Relaxed structures from a DFT study of the aqueous oxidation of the Ge-Ge bond of GeH(GeH3)2-GeH3 (a cluster model of germanium) by H2O2 with NH3; 3 further explicit waters, its parts already together, one-step oxidation

They can include metastable forms and fragments. Learned potentials proposed many of the starting structures.

The reactants' complex (4 Ge, 21 H, 1 N and 5 O atoms, singlet), relaxed in B3LYP-D4 in a continuum of water:
31
pbc="F F F"
Ge 1.549 -0.588 1.876
Ge -0.068 1.07 1.12
Ge -1.877 1.25 2.744
Ge 1.016 3.233 0.831
O -0.963 -2.441 -2.643
O -0.197 -2.622 -1.434
N -1.989 -2.105 0.439
O 1.611 1.015 -2.587
O 2.263 -1.488 -1.755
O -0.959 0.223 -3.051
H 0.999 -2.023 1.733
H 1.887 -0.349 3.363
H 2.868 -0.499 1.077
H -0.662 0.628 -0.234
H -1.356 1.889 4.049
H -3.024 2.132 2.205
H -2.461 -0.135 3.093
H 2.1 3.164 -0.269
H -0.002 4.322 0.427
H 1.699 3.673 2.142
H -0.938 -1.452 -2.787
H -0.885 -2.419 -0.684
H -2.69 -2.843 0.534
H -2.492 -1.238 0.235
H -1.556 -1.982 1.357
H 1.919 0.14 -2.236
H 1.681 1.627 -1.837
H 1.377 -1.892 -1.578
H 2.713 -1.483 -0.896
H -1.514 0.617 -2.36
H -0.05 0.578 -2.874

The products' complex (4 Ge, 21 H, 1 N and 5 O atoms, singlet), relaxed in B3LYP-D4 in a continuum of water:
31
pbc="F F F"
Ge -0.909 0.921 -2.603
Ge 0.725 1.661 -0.947
Ge -0.166 2.799 1.029
Ge 2.982 0.029 0.732
O 1.512 0.103 -0.348
O -0.499 -1.389 0.825
N -2.791 0.105 0.743
O 0.443 -1.127 3.406
O -0.668 -3.31 -1.1
O 1.528 -1.926 -2.253
H -0.23 0.677 -3.966
H -1.985 2.012 -2.773
H -1.585 -0.381 -2.139
H 1.879 2.47 -1.591
H -0.401 1.771 2.151
H 0.814 3.876 1.538
H -1.507 3.478 0.688
H 2.662 0.848 1.994
H 4.158 0.631 -0.054
H 3.162 -1.466 1.024
H 0.203 -0.852 0.385
H -1.333 -0.821 0.787
H -3.587 -0.439 0.401
H -2.702 0.913 0.122
H -3.057 0.469 1.661
H 1.079 -0.399 3.338
H 0.094 -1.231 2.487
H -0.685 -2.637 -0.37
H -1.467 -3.133 -1.619
H 0.774 -2.469 -1.938
H 1.557 -1.182 -1.61
